Computed values

Q: What does collision-limit rate theory on PBE0-D3(BJ)//ωB97X-D3(BJ) give for the gas-phase ligand exchange Mo(N(CH3)2)4 + Al(CH3)2Cl → Mo(N(CH3)2)3Cl + Al(N(CH3)2)(CH3)2 (remark: not checked against measurements; no saddle was found, and the real rate may be far lower)?
A: The upper-bound log₁₀[k∞(100 °C)/(cm³ molec⁻¹ s⁻¹)] is -10.6, the upper-bound log₁₀[k∞(200 °C)/(cm³ molec⁻¹ s⁻¹)] is -10.3, the upper-bound log₁₀[k∞(300 °C)/(cm³ molec⁻¹ s⁻¹)] is -10.0 and the upper-bound log₁₀[k∞(400 °C)/(cm³ molec⁻¹ s⁻¹)] is -9.9.

Task: estimate the PBEsol (partly with r²SCAN force constants) + T-matrix and Boltzmann transport result for a Fe_B center in zinc-blende AsB (neutral, 1 unpaired electron, 1e20 defects/cm³) (remark: the same calculation in r2SCAN missed its lab check; leaves out scattering by the defect's spin or reorientation; rough, as its spin state depends on the k-points).
Answer: average phonon-defect relaxation rate 1/τ at 1.5 THz, mass mismatch only 0.10 ns⁻¹, average phonon-defect relaxation rate 1/τ at 2 THz, mass mismatch only 0.36 ns⁻¹, average phonon-defect relaxation rate 1/τ at 3 THz, mass mismatch only 3.0 ns⁻¹, average phonon-defect relaxation rate 1/τ at 4 THz, mass mismatch only 21 ns⁻¹, average phonon-defect relaxation rate 1/τ at 6 THz, mass mismatch only 13 ns⁻¹ and average phonon-defect relaxation rate 1/τ at 8 THz, mass mismatch only 5.5 ns⁻¹

Task: estimate the optB88-vdW//r²SCAN+rVV10 result for the reaction MoO2Cl2 → MoO2Cl2* (in which the surface's O-Si bond parts) at a full inhibitor layer of aniline (bound by aniline → C6H6N* + H*; 1.4 per nm²), less one molecule per cell, on dried a-SiO₂ with strained, exposed Si sites and 1.4 free OH/nm² (1.45 nm² cell) (remark: not checked against measurements; an unconfirmed saddle; one patch of a glass that a learned potential made; the slab has a lower form).
Answer: transition-state energy referenced to the reactants at infinite separation -0.59 eV and barrier height measured from the adsorbed state 0.32 eV

Task: estimate the transition-state theory on HSE06-D3(BJ)//r²SCAN+rVV10 result for the reaction O-H* + Hf(NEtMe)4 → O-Hf(NEtMe)3* + HNEtMe (Hf(NEtMe)4 = tetrakis(ethylmethylamido)hafnium) at a full inhibitor layer of butylphosphonic acid (bound by BuPO3H2 + OH* → PC4H10O3* + H2O; 3.3 per nm²), less one molecule per cell, on a-HfO₂ with a surface OH coverage of 6.7 per nm² (1.19 nm² cell, gas at 10 Pa) (remark: not checked against measurements; one patch of a glass that a learned potential made; with estimated vibrations).
Answer: log10 of the net turnover frequency in s⁻¹ at 150 °C, neglecting competing reactions 2.2, log10 of the net turnover frequency in s⁻¹ at 250 °C, neglecting competing reactions 0.9 and log10 of the net turnover frequency in s⁻¹ at 350 °C, neglecting competing reactions -0.4

Q: What does transition-state theory on r²SCAN+rVV10 give for one HF molecule in amorphous SiBCN with 8% H (modelled as Si28B24N54C8H10) (at one cell's bottleneck, centred 2.46 Å from the nearest atom of the undisturbed glass, closest contact H to C 1.97 Å) (remark: not checked against measurements; the glass is a bond-switching model; for the intact gas, which may also react with the glass; the gas reacts beyond the saddle; uncertain by an order of magnitude or more; a real film may be far more permeable)?
A: The log10 of that cell's dilute-gas permeability in mol/(m s Pa) at 200 °C is -13.8 and the log10 of that cell's dilute-gas permeability in mol/(m s Pa) at 400 °C is -14.1.

Task: estimate the optB88-vdW//r²SCAN+rVV10 result for tetrakis(tert-butoxo)hafnium adsorbed on bare W(110) (1.48 nm² cell) (remark: not checked against measurements).
Answer: molecular adsorption energy (negative if bound) -2.88 eV

Task: estimate the HSE06 hybrid DFT result for free-standing monolayer 2H-WS₂ with N replacing S next to a vacancy of S in the opposite S plane (remark: a lower bound, as the guest's own compounds aren't counted; not checked against measurements).
Answer: neutral dopant formation energy in W-rich conditions with N₂(g) as the N reference 1.84 eV and neutral dopant formation energy in S-rich conditions with N₂(g) as the N reference 4.59 eV

Task: estimate the harmonic transition-state theory on optB88-vdW//rev-vdW-DF2 result for scission of a ring bond in cyclo[CCCH₂CH₂CH(O)CH]*, yielding CCH₂CH₂CH(O)CHC*, on Ru(0001) (remark: the same calculation in rev-vdW-DF2 missed its lab check on barriers).
Answer: decadic logarithm of the forward rate coefficient in s⁻¹ at 200 °C 9.1, decadic logarithm of the forward rate coefficient in s⁻¹ at 300 °C 9.8, decadic logarithm of the forward rate coefficient in s⁻¹ at 400 °C 10.2 and log10 of the reverse rate constant in s⁻¹ at 300 °C 1.9

Q: What does optB88-vdW give for hexafluoroacetylacetone (enol) adsorbed on bare C54-TiSi2(001) (coverage 0.64 per nm², intact) (remark: the thin slab distorts; the surface is metastable, as it has a lower form)?
A: The shortest O-Ti bond length between adsorbate and surface is 1.93 Å.

Task: estimate the HSE06 (partly with r²SCAN force constants) + Boltzmann transport (3- and 4-phonon and isotope scattering) result for Si (remark: only informally compared with measurements).
Answer: lattice thermal conductivity at 300 K with a boundary scattering length of 20 nm 18.0 W/m-K, lattice thermal conductivity at 300 K with a boundary scattering length of 100 nm 46.5 W/m-K and lattice thermal conductivity at 300 K with a boundary scattering length of 1000 nm 96.8 W/m-K

Task: estimate the r²SCAN on HSE06 geometries result for a vacancy of Sn in rutile SnO2 (P42/mnm) (charge -3, spin 1/2, about C1 symmetry, nucleus: Sn with 6 O at 2.06 to 2.07 Å, 3.56 Å from the atom with the most spin).
Answer: integrated spin magnetization in the atom's Voronoi volume -0.001 electrons

Task: estimate the PBE0-D3(BJ)//ωB97X-D3(BJ) result for gaseous ReO2 (name: rhenium dioxide).
Answer: IE_v 9.91 eV